BaCa3Rh [Imm2] / DFT-r2SCAN / interband ε2 (3 eV): 5.8 / interband ε2 (5 eV): 2.5